{"compound": "U4FeSi3", "space_group": "I4/mcm, No. 140", "method": "r2SCAN meta-GGA", "total magnetic moment per atom [μ_B/atom]": 0.2}
{"compound": "AuTlAs", "space_group": "Cmce, No. 64", "method": "r2SCAN+rVV10", "ρ [g/cm³]": 10.66, "energy above the convex hull of competing phases [meV atom⁻¹]": 34, "cohesive energy per atom [eV per atom]": 3.12, "density of states at the Fermi level [per eV per atom]": 0.04}
{"compound": "CuMn2B3O12", "space_group": "C2, No. 5", "method": "DFT (PBE)", "volume [Å³ per atom]": 15}
{"compound": "CsInSn2Te6", "space_group": "P1, No. 1", "system": "element: Cs", "method": "a learned potential, harmonic, on a structure that the potential relaxed and DFT didn't", "lowest Γ-point optical phonon frequency from a machine-learned potential (negative if imaginary) [cm^-1]": 32, "ML-potential frequency of the top Gamma-point phonon excluding the LO shift [cm^-1]": 202, "lowest phonon frequency at cell-doubling wavevectors from a machine-learning potential (negative if imaginary) [cm^-1]": 19, "imaginary soft-mode frequency from an ML potential (most negative value, 0 if none) [cm^-1]": 0, "highest phonon wavenumber calculated with a machine-learning force field [cm^-1]": 208, "average vibrational frequency calculated with a machine-learned force field [cm^-1]": 98}
{"compound": "Ba2Eu2Sb2O", "space_group": "I4/mmm, No. 139", "method": "r2SCAN+rVV10", "remark": "the magnetic order is undecided", "largest local moment [μB]": 6.67, "magnetisation μ0M [T]": 0.74, "absolute spin polarisation at the Fermi level [%]": 69, "E(lowest non-FM order) − E(FM) [meV per magnetic atom]": 0.0}
{"compound": "Ba2SeI2", "space_group": "R-3m", "method": "r2SCAN+rVV10", "volume [Å³ per atom]": 44}
{"compound": "Sr2Mn2AgAs3", "space_group": "P3m1, No. 156", "method": "r2SCAN meta-GGA", "ρ [g/cm³]": 5.30, "energy above the convex hull of competing phases [meV atom⁻¹]": 31, "cohesive energy per atom [eV per atom]": 3.59, "density of states at the Fermi level [per eV per atom]": 0.02}
{"compound": "Pd6Sn2As", "space_group": "P-62m, No. 189", "method": "r2SCAN meta-GGA", "ρ [g/cm³]": 10.61, "energy above the convex hull of competing phases [meV atom⁻¹]": -4, "cohesive energy per atom [eV per atom]": 4.27, "density of states at the Fermi level [per eV per atom]": 0.20}